Simulation summary

WF₆ on the Si-terminated tetragonal WSi₂(112) surface at an initial F coverage of 14.5 atoms/nm², 1.24 nm² surface supercell by rev-vdW-DF2 (remark: the surface itself rearranges; the layer rearranges into a lower form than its reference; may include a further rebuilding of the surface) -> longest W-F bond length within the adsorbate 1.88 Å